DFT results

low-cristobalite SiO2(101) (single-silanol coverage: 4.9 nm⁻²), band of the Si-O stretch of OH bonded to Si (mixed with the bend of OH bonded to Si; motion of the slab's own bonds; 4 modes per cell) at the reacting site before the step O-H* + Ru(EtCp)(dmpd) → O-Ru(EtCp)* + Hdmpd (dmpd = 2,4-dimethylpentadienyl), 1.6 nm² supercell by DFT (PBEsol) (remark: such values missed their lab check in r2SCAN+rVV10) -> intensity-weighted average harmonic wavenumber 905 1/cm
H/Si(111) (H-capped everywhere but the reacting site), band of the bend of SiH bonded to three Si (2 modes per cell) at the reacting site after the step PH3(g) → PH2* + H* (at two neighbouring top atoms (bare Si and bare Si)), 1.2 nm² supercell by rev-vdW-DF2 (remark: the product may have lower forms) -> intensity-weighted average harmonic wavenumber 603 1/cm